CePt2Sn in P63/mmc
functional: r2SCAN
(ρλ)_max (worst transport axis): 39.4 ×10⁻¹⁶ Ω m²

O6PdSr2Te in #12
functional: r2SCAN shifted to the HSE06 gap
zero-frequency electronic refractive index: 2.02
electronic part of the relative permittivity (ε_el): 4.09
real part of the complex refractive index at 589 nm: 2.08
birefringence Δn at long wavelengths: 0.163
birefringence Δn at 589 nm: 0.198
Abbe's number: 25

AsF6Li2Na in #146
functional: r2SCAN shifted to the HSE06 gap
absorption threshold for vertical transitions at α = 1 μm⁻¹: 6.89 eV
theoretical absorption onset relative to the band gap: 0.06 eV
absorption threshold for vertical transitions at α = 10 μm⁻¹: 6.92 eV
direct-transition absorption coefficient α(589 nm): 0.00 per μm
ideal solar cell efficiency for a 0.5 μm thick absorber with direct absorption only: 0.0 %

Co9S8 in Fm-3m
functional: r2SCAN
color coordinate L*: 82
colour parameter a*: -4
b*: 0.00
chroma C*: 4

C24H30Cl2N2O6 in #2
functional: r2SCAN+rVV10
average Bader volume of C: 8.7 Å^3
average Bader volume of H: 5.6 Å^3
average Bader volume of O: 17.2 Å^3
average Bader volume of N: 16.6 Å^3
average Bader volume of Cl: 31.5 Å^3

AgNb2S4 in #156
functional: r2SCAN+rVV10
unscreened Drude plasma frequency ħω_p: 2.38 eV
lowest bare plasma energy over all polarisations: 0.40 eV
lowest plasmon frequency: 0.84 eV
transparency window width above the plasmon energy: 0.40 eV
fraction of incident sunlight absorbed by an opaque specimen: 66 %
daylight transmission at 10 nm thickness: 49 %

Na2NpO4 in #55
functional: r2SCAN
conduction-band density-of-states effective mass: 15 m_e
effective conduction band density of states (300 K): 1.5e+21 per cm³
splitting between the lowest CB and the next like-spin CB: 0.00 eV
hole effective mass m_h*: 31 m_e
effective hole mass for density of states calculations: 13 m_e
300 K effective density of valence-band states N_V: 1.2e+21 per cm³

Hf2MoZn2 in Cmmm
functional: r2SCAN
average Bader volume of Hf: 15.5 Å^3
average Bader volume of Mo: 21.8 Å^3
average Bader volume of Zn: 17.9 Å^3

YHfRu2 in Fm-3m
functional: r2SCAN
NN Hf–Ru separation: 2.86 Å
NN Y–Ru separation: 2.86 Å

In2MnPd9 in #123
functional: r2SCAN
theoretical E_gap: 0.00 eV

Rb2PbU3O12 in R-3m
functional: r2SCAN
formation energy: -2.72 eV per atom

Ca3NiGa3Si2 in P-62m
functional: r2SCAN
real permittivity ε′ at 633 nm: 5.2
ε_2 at 633 nm: 31

Bi6O8F in R-3
functional: r2SCAN
absorptive part of the interband relative permittivity at 3 eV: 0.81
absorptive part of the interband relative permittivity at 5 eV: 4.9

AuCa2Sb in #123
functional: r2SCAN+rVV10
absorptive part of the interband relative permittivity at 3 eV: 6.4
absorptive part of the interband relative permittivity at 5 eV: 6.6

AlGeTe in #166
functional: r2SCAN+rVV10
modulus of the germanium nuclear quadrupole coupling e²Qq/h: 30.4 MHz
Ge NQR frequency ν_NQR (highest line): 5.06 MHz
tellurium electric field gradient (V_zz): -13.6 ×10²¹ V/m²
quadrupole asymmetry parameter for tellurium: 0.00

Al4Au3La2Si2 in #65
functional: r2SCAN
remark: metallic, and in good metals electrons carry most of the heat
K/μ: 1.94
compressional wave velocity: 4.80 km s⁻¹
S-wave velocity V_S: 2.65 km s⁻¹
average sound velocity: 2.96 km s⁻¹
T_D: 323 K
amorphous limit of the lattice thermal conductivity: 0.76 W m-1 K-1